Simulation summary

PBEsol on HSE06 geometries predicts that interstitial Ta in β-Si3N4 (space group P63/m) (charge +2, spin 3/2, about S6 symmetry, nucleus: N with 3 Si at 1.70 to 1.74 Å, 4.47 Å from the atom with the most spin, mean of 6 alike) has an isotropic ¹⁴N hyperfine coupling a of 0.64 MHz, an axial ¹⁴N hyperfine coupling b (A∥ = a + 2b) of 0.12 MHz, a quadrupole coupling eQVzz/h of ¹⁴N of -2.23 MHz and a net spin on the atom (in its Voronoi cell) of 0.004 electrons. DD-PBE0 on HSE06 geometries predicts that a N monovacancy complexed with N-site C (VN–CN) in AlN (charge +3, spin 1/2, about Cs symmetry, nucleus: N with 4 Al at 1.88 to 1.92 Å, 3.08 Å from the atom with the most spin, mean of 2 alike) has an isotropic ¹⁴N hyperfine coupling a of 6.11 MHz, an axial ¹⁴N hyperfine coupling b (A∥ = a + 2b) of 3.53 MHz, a quadrupole coupling eQVzz/h of ¹⁴N of 0.47 MHz and a net spin on the atom (in its Voronoi cell) of 0.064 electrons. r²SCAN on HSE06 geometries predicts that a Ga monovacancy complexed with Ga-site Fe (VGa–FeGa) in GaN (charge -2, spin 3, about C1 symmetry, nucleus: N with 3 Ga at 1.92 to 1.93 Å, 3.88 Å from the atom with the most spin) (remark: in a test radical the isotropic part was over 25% off the all-electron value) has an isotropic ¹⁴N hyperfine coupling a of 9.97 MHz and an axial ¹⁴N hyperfine coupling b (A∥ = a + 2b) of 6.08 MHz.